Simulation summary

## amorphous HfO2 with 6.7 OH per nm², reaction [C6H6N]* + Hf(OiPr)4 → OiPr* + [C6H6N]Hf(OiPr)3 (Hf(OiPr)4 = tetraisopropoxohafnium) at a full inhibitor layer of aniline (bound by aniline + OH* → C6H6N* + H2O; 4.2 per nm²), less one molecule per cell,, 1.19 nm² cell
HSE06-D3(BJ)//r2SCAN+rVV10 results
remark: not checked against measurements; one patch of a glass that a learned potential made; the separated products may be too high
reaction energy from the separated reactants to the separated products: 0.30 eV